Ir₂Hf₂La (I4/mmm) by PET-OMAD-S (machine-learned potential) -> cell volume per atom 22.0 A^3/atom
BGe₅N₈ (Cc), intermediate pair by r2SCAN+D3(BJ)-ATM -> M_tot per cell 2 μB, maximum spin magnetic moment on a single atom 0.253 μB
Al₅ZnS₈ (F4̄3m) by HSE03 (remark: doubtful) -> DOS within ~0.4 eV of E_F 0.148 states/eV per atom
2H-gallium monoarsenide, Ta atom occupying a Ga lattice site (TaGa), site fraction 1/24 by r2SCAN -> energy of substitution 2.29 eV
BiYO₄ (C2/c) by PBEsol -> orientationally averaged effective hole mass (harmonic average) 2.775 m_e, polycrystalline shear modulus in the Voigt-Reuss-Hill approximation 58.86 GPa, modulus of elasticity (Hill average) 154.3 GPa, isotropic Poisson ratio (VRH) 0.311, longitudinal wave velocity of the polycrystalline aggregate 5.289 km s⁻¹
VTi₄N₄ (I4/m), Mo atom occupying a vanadium lattice site (Mo_{V}), site fraction 1/4 by AM05 -> DOS within ~0.4 eV of E_F 0.437 states/eV per atom
YInI6, neutral Y-on-In antisite in a sheet, 32-atom cell by mTASK -> CBM depth below vacuum 4.04 eV
BeZnTe2 (P-4m2), neutral H interstitial, 32-atom cell, from the pure elements by r2SCAN -> formation energy 1.80 eV
Ta3V3Si2Ge (P-6) by r2SCAN -> K_0 202 GPa
AlCoRu (Cmcm), (001) surface plane, thickness t = 6.4 Å by PBEsol -> work function Φ 4.83 eV
ZnHg₂S₃ (Cmc2₁), (010) surface plane, thickness t = 10.5 Å by r2SCAN+D3(BJ)+SOC -> E_vac − E_VBM 5.86 eV
La3Pd3Ge (Imm2), (010) surface, 10.8 Å film by PBEsol -> E_surf 1.14 J m-2